Computed values

With r²SCAN, we obtain for an In atom (bonded to 5 O and 1 H; to 6 O without the defect; 2.02 Å from the defect) at an O vacancy holding one H (charge +1; as H on metal; the missing O was bonded to 3 In; nearest metals In at 2.0 Å, In at 2.3 Å, In at 3.4 Å, In at 3.6 Å and In at 3.8 Å) in amorphous InZnO_x (In/Zn = 2/1) (remark: not checked against measurements; a learned potential made the glass; without the cell's charged background, about 0.2 eV higher per unit of positive charge; with the core hole its sign may differ) an In 1s binding energy shift in the initial-state approximation, relative to the In mean in the pristine film of -0.01 eV and a defect-induced initial-state shift in the In 1s binding energy of the same atom of 0.30 eV.
Calculations on a Si atom (in C3H9Si; bonded to 3 C, and to As of the surface) of the adsorbed product of the step SiMe3(NMe2) → SiMe3* + NMe2* on bare InAs(110) surface (surface concentration Γ = 0.64 nm⁻²) with r²SCAN on r²SCAN+rVV10 geometries (remark: the product may have lower forms) yield a Bader atomic charge q(Si) in the electronic ground state of 2.56 e, a Bader charge of Si with the core hole (hole charge included) of 1.35 e and a Bader electrons gained by the adsorbate upon core-hole creation (overestimates the charge transfer) of 0.86.
Calculations on vacancy-mediated nickel diffusion in RhAl intermetallic (Pm$\bar{3}$m) (replacing aluminum, with an aluminum-site vacancy as its partner) with optB86b-vdW on r²SCAN geometries (remark: not checked against measurements) yield a vacancy–solute binding energy, positive for attraction of -0.17 eV.
Calculations on wurtzite GaN with Sr on 4.17% of the cation sites and Si on 4.17% of the cation sites (stress-free, one quasi-random Ga44Sr2Si2N48 cell, lowest unconstrained path found for polarization reversal in 48 formula units) with PBEsol (remark: not checked against measurements) yield a transition-state energy for polarization switching, relative to the initial polar state of 104.0 meV per formula unit.